First-principles data

Task: estimate the constrained RPA (on r²SCAN's bands without spin) result for VMoO5 (space group P4/n, tetragonal) (bands: r2scan).
Answer: U_cRPA (frontier d bands) 2.5 eV, U_cRPA/W for the frontier d states 2.01 and ratio of the intersite electron-transfer energy cost to the hopping-induced orbital broadening 2.12

Q: What does constrained RPA (on r²SCAN's bands without spin) give for Rb2KCoF6 (space group Immm, orthorhombic) (bands: r2scan)?
A: The U_cRPA (frontier d bands) is 6.8 eV, the on-site exchange interaction J of the frontier d bands in the constrained random-phase approximation is 0.53 eV and the U_cRPA/W for the frontier d states is 2.44.

Task: estimate the constrained RPA (on PBEsol's bands without spin) result for PbCuF6 (space group P-1).
Answer: U_cRPA (frontier d bands) 3.6 eV, on-site exchange interaction J of the frontier d bands in the constrained random-phase approximation 0.53 eV, U_cRPA/W for the frontier d states 5.26 and ratio of the intersite electron-transfer energy cost to the hopping-induced orbital broadening 3.87

Task: estimate the constrained RPA (on r²SCAN's bands without spin) result for CsVCl3 (space group P6_3/mmc, hexagonal) (bands: r2scan).
Answer: U_cRPA (frontier d bands) 4.9 eV, on-site exchange interaction J of the frontier d bands in the constrained random-phase approximation 0.43 eV, U_cRPA/W for the frontier d states 1.42 and ratio of the intersite electron-transfer energy cost to the hopping-induced orbital broadening 4.03

Q: What does constrained RPA (on r²SCAN's bands without spin) give for V2SBr4 (space group C2/c) (bands: r2scan)?
A: The U_cRPA (frontier d bands) is 2.8 eV, the on-site exchange interaction J of the frontier d bands in the constrained random-phase approximation is 0.38 eV, the U_cRPA/W for the frontier d states is 2.45 and the ratio of the intersite electron-transfer energy cost to the hopping-induced orbital broadening is 1.72.

Q: What does constrained RPA (on r²SCAN's bands without spin) give for NaTl2MoF6 (space group Fm-3m) (bands: r2scan)?
A: The U_cRPA (frontier d bands) is 4.9 eV, the on-site exchange interaction J of the frontier d bands in the constrained random-phase approximation is 0.37 eV, the U_cRPA/W for the frontier d states is 33.74 and the ratio of the intersite electron-transfer energy cost to the hopping-induced orbital broadening is 39.81.

Task: estimate the constrained RPA (on r²SCAN's bands without spin) result for K2MnF5 (space group P-1, triclinic) (bands: r2scan).
Answer: U_cRPA (frontier d bands) 7.0 eV, on-site exchange interaction J of the frontier d bands in the constrained random-phase approximation 0.53 eV, U_cRPA/W for the frontier d states 3.30 and ratio of the intersite electron-transfer energy cost to the hopping-induced orbital broadening 28.38

Q: What does constrained RPA (on r²SCAN's bands without spin) give for K2NaMoF6 (space group Fm-3m, cubic) (bands: r2scan)?
A: The U_cRPA (frontier d bands) is 6.2 eV, the on-site exchange interaction J of the frontier d bands in the constrained random-phase approximation is 0.38 eV, the U_cRPA/W for the frontier d states is 39.23 and the ratio of the intersite electron-transfer energy cost to the hopping-induced orbital broadening is 47.32.